Simulation summary

r²SCAN run on LaHf2N3 in P63/mmc finished: surface energy of the most stable facet and termination = 1.54 J m-2, work function of the most stable termination of the lowest-energy surface = 3.12 eV
BEEF-vdW run on hexagonal CsTh6Al7Ge2Si9 in P-6m2 finished: surface energy of the most stable facet and termination = 0.34 J m-2, work function of the most stable termination of the lowest-energy surface = 1.87 eV
r²SCAN run on tetragonal Ba2Y2Sc6In2Al2O3 in I4/mmm finished: surface energy of the most stable facet and termination = 0.24 J m-2, work function of the most stable termination of the lowest-energy surface = 1.70 eV
GGA-PBEsol run on monoclinic Ba3YIn2O4 in P21/m finished: surface energy of the most stable facet and termination = 0.38 J m-2, work function of the most stable termination of the lowest-energy surface = 1.13 eV
r²SCAN run on tetragonal Sr2Nb2O5N in P4/nbm finished: surface energy of the most stable facet and termination = 0.89 J m-2, work function of the most stable termination of the lowest-energy surface = 1.47 eV
r²SCAN run on rhombohedral La3Se2F2 in R-3m finished: surface energy of the most stable facet and termination = 0.63 J m-2, work function of the most stable termination of the lowest-energy surface = 1.49 eV
r²SCAN run on SrLa2AlThN3 in I4mm finished: surface energy of the most stable facet and termination = 0.70 J m-2
r²SCAN run on Ba2Sc8In2Si2O3 in I4/mmm finished: surface energy of the most stable facet and termination = 0.21 J m-2, work function of the most stable termination of the lowest-energy surface = 2.30 eV
r²SCAN run on trigonal ZrTi3C2 in P-3m1 finished: surface energy of the most stable facet and termination = 1.47 J m-2, work function of the most stable termination of the lowest-energy surface = 3.73 eV
r²SCAN run on RaCu9Al4 in I4/mcm finished: surface energy of the most stable facet and termination = 0.52 J m-2, work function of the most stable termination of the lowest-energy surface = 2.04 eV
r²SCAN run on monoclinic BaSr2La9Cu6N12 in C2/m finished: surface energy of the most stable facet and termination = 0.51 J m-2, work function of the most stable termination of the lowest-energy surface = 1.54 eV
r²SCAN run on tetragonal Sc5GeS4 in I4/m finished: surface energy of the most stable facet and termination = 0.67 J m-2, work function of the most stable termination of the lowest-energy surface = 3.06 eV
r²SCAN run on rhombohedral Zr6ON in R32 finished: surface energy of the most stable facet and termination = 1.64 J m-2, work function of the most stable termination of the lowest-energy surface = 3.74 eV
r²SCAN run on Ta7PtB8 in Pmmn finished: surface energy of the most stable facet and termination = 2.32 J m-2, work function of the most stable termination of the lowest-energy surface = 5.45 eV, Pt fraction of the lowest-energy surface in top view = 78 %
r²SCAN run on tetragonal Sc5MgAl4 in P4/mmm finished: surface energy of the most stable facet and termination = 0.86 J m-2, work function of the most stable termination of the lowest-energy surface = 3.12 eV, Al fraction of the lowest-energy surface in top view = 0.00 %
r²SCAN run on monoclinic KHf2S4 in P21/m finished: surface energy of the most stable facet and termination = 0.20 J m-2